Calculated properties

formula & space group & case & expt. & method & remark & result \\
\hline
Ba2NbTiO6 & P4/mmm & - & - & PBEsol & - & V/N 13 Å³ per atom \\
Si2GeSn & P3m1 & +0.8% uniaxial strain along [11-20] & - & PBEsol & - & mean transverse normal strain -0.179 % \\
SnSi6C7 & R3m & -2% biaxial strain in the (0001) plane & - & r2SCAN & - & harmonic mean of the directional hole effective masses 0.599 m_0; strain energy 16.17 meV/atom; average in-plane stress (tensile positive) -12.00 GPa \\
Ta$_{2}$ReMoP$_{4}$ & P3m1, No. 156 & - & - & PET-OMat-S (machine-learned potential) & - & lowest Γ-point phonon frequency excluding acoustic modes (imaginary reported as negative) 91.89 cm⁻¹ \\
YSc$_{2}$N$_{3}$ & I4/mmm, No. 139 & +2.4% biaxial strain in (001), no Poisson relaxation & - & rev-vdW-DF2 & without LO-TO splitting & highest Γ-point phonon frequency 570 cm⁻¹ \\
As2 Mo1 P2 W1 & No. 8 & +1% biaxial strain in the (100) plane & - & r2SCAN & - & density of electronic states g(E) within roughly 0.2 eV on either side of the Fermi level 0.174 states/eV per atom; strain energy 3.334 meV/atom; average in-plane stress (tensile positive) 3.416 GPa \\
AgAuSn$_{8}$ & C222, No. 21 & - & - & LDA & - & E$_{form}$ -0.1 eV atom⁻¹ \\
Sc$_{2}$TlPAs$_{2}$ & P$\bar{6}$m2, No. 187 & - & - & PBE & - & density of electronic states g(E) within roughly 0.2 eV on either side of the Fermi level 0.322 states/eV per atom \\
MnNi$_{2}$ & I4/mmm, No. 139 & lattice fixed to that of VNi$_{2}$ & - & WC & - & net magnetic moment μ 1.0 μ_B/atom \\
ZrTiSe4 & P-3m1 & - & - & LDA & doubtful: it includes the strain energy of another functional's geometry & E$_{form}$ -1.2 eV atom⁻¹ \\
rutile ZnF$_{2}$ & - & ε = +3% along [001], all other strain components zero & unstrained ZnF2 (P42/mnm): band gap = 7.0 eV & PBE+D3 & - & calculated E$_{g}$ 3.4 eV \\
PbSnCdSe3 & I4mm & at 2 GPa & - & PBE & - & calculated E$_{g}$ 0.0 eV \\
BaCaTi$_{2}$O$_{6}$ & Amm2, No. 38 & +2% biaxial strain in (001), no Poisson relaxation & - & rigid-ion Morse (force field) & doubtful & strain energy 11.64 meV/atom; average in-plane stress (tensile positive) 7.322 GPa \\
WS$_{2}$ & - & 2D form, uniaxial strain ε$_{xx}$ = +3%, x ∥ shortest lattice vector & - & LDA & - & E$_{vac}$ − E$_{CBM}$ 4.3 eV \\
AgCu$_{2}$Sn & Amm2, No. 38 & under biaxial strain of +1.5% in the (100) plane & - & PBEsol & doubtful & strain perpendicular to the (100) plane -1.716 % \\
NaLi$_{2}$F$_{3}$ & Immm, No. 71 & - & - & PBE & doubtful; without LO-TO splitting & highest Γ-point phonon frequency 431 cm⁻¹ \\
tetragonal SnRuBa$_2$O$_6$ & P4/mmm & - & - & PBE & - & density of electronic states g(E) within roughly 0.2 eV on either side of the Fermi level 0.334 states/eV per atom \\
Ti$_{8}$Mo$_{4}$CN$_{3}$ & P$\bar{3}$m1, No. 164 & - & - & PET-OMAD-S (machine-learned potential) & - & lowest Γ-point phonon frequency excluding acoustic modes (imaginary reported as negative) -67.18 cm⁻¹ \\
La$_{3}$Ge$_{2}$N$_{3}$O$_{4}$ & I$\bar{4}$m2, No. 119 & - & - & PET-OMAD-S (machine-learned potential) & without LO-TO splitting & highest Γ-point phonon frequency 818 cm⁻¹ \\
Ge$_{2}$SSe & Pmn2$_{1}$, No. 31 & under biaxial strain of -0.5% in the (010) plane & - & rev-vdW-DF2 & - & longest S bond length in the first coordination shell 2.488 Å \\
Ba$_{3}$ZrTi$_{2}$O$_{9}$ & P4mm, No. 99 & P = 20 GPa & - & PBEsol & - & V/N 12 Å³ per atom \\
GeSi$_{3}$O$_{8}$ & Cmmm, No. 65 & under biaxial strain of +1.6% in the (001) plane & - & PBE & - & effective mass of electrons 0.40 m_0 \\
rock-salt SrO & Fm-3m & - & band gap = 5.8 eV & SCAN & - & calculated E$_{g}$ 3.8 eV \\
CdHgSe$_{2}$ & P3m1, No. 156 & under uniaxial strain of +1.2% in the [1$\bar{1}$00] direction & - & optB88-vdW & - & strain energy 0.410 meV/atom; uniaxial stress (tension positive) 0.378 GPa \\